- orthorhombic Ti3GaAl2 [No. 65]: DFT (PBEsol) formation energy per atom -0.5 eV/atom
- rhombohedral HgHfF6 [No. 148]: SevenNet-0+D3(BJ) (machine-learned potential) (remark: doubtful: it relaxed to a cell whose proportions differ from the given one's by over 8%) V/N 16 Å^3/atom
- tetragonal NbAg5 [No. 123]: r2SCAN+rVV10 electronic DOS in a window of about ±0.2 eV centered on the Fermi energy 0.515 states/eV per atom
- monoclinic InGaAs2 [No. 8], under biaxial strain of +1.5% in the (001) plane: HISS V/N 26 Å^3/atom
- monoclinic Ag2HgGeS3Te [No. 8]: optPBE-vdW theoretical energy gap 0.0 eV
- tetragonal TaRuNiCu [No. 119]: optB88-vdW electronic DOS in a window of about ±0.2 eV centered on the Fermi energy 0.598 states/eV per atom, average v_F 3.975 10⁵ m/s
- tetragonal Li2AlInSe4 [No. 82]: DFT (r2SCAN) (remark: without LO-TO splitting) top zone-centre optical mode 362 cm⁻¹
- rhombohedral Sr2PtSe [No. 166]: PET-MAD-S 1.6+D3(BJ) (machine-learned potential) formation energy per atom -1.5 eV/atom